DFT results

| Crystal | Space group | Method | Average electron effective mass [m₀] |
|---|---|---|---|
| Cd₂Hg₂SSe₃ | Amm2 | hybrid DFT (HSE06) | 0.07 |